First-principles data

The (111) surface of CeB6 (space group Pm-3m) (4.7 Å thin film) was studied in PET-OMat-S (machine-learned potential), where its surface energy equals 1.6 J/m².